Formula, Space group, Case, Functional, Remark, Result
Br₄CsH₂K, I422, -, WC, -, shear modulus (Hill average) 4.74 GPa; Young's modulus (Hill average) 12.64 GPa; highest zone-centre vibration of the computed cell 1131 cm⁻¹; energy of mixing from KHBr2 and CsHBr2 in the I4/mcm structure 11.43 meV/atom; Poisson's ratio (Hill average) 0.332
RhPtCu2, P4/mmm, "neutral Rh vacancy, 32-atom cell, from the pure elements", HSE06, doubtful: it includes the strain energy of another functional's geometry, formation energy 0.47 eV